{"compound": "RhO(hfac) adsorbed on Rh(100)", "system": "hfac: hexafluoroacetylacetonate", "method": "r2SCAN+rVV10//rev-vdW-DF2", "remark": "the same calculation in rev-vdW-DF2 missed its lab check", "formation energy (against Rh(s), H2O(g), CH4(g), HF(g) and H2(g)) [eV]": 8.92}